Simulation summary

| Compound | Symmetry | Theory | E<sub>form</sub> [eV atom⁻¹] |
|---|---|---|---|
| K<sub>5</sub>Li<sub>3</sub>O<sub>4</sub> | P-43m | MACE-MPA-0 (machine-learned potential) | -1.11 |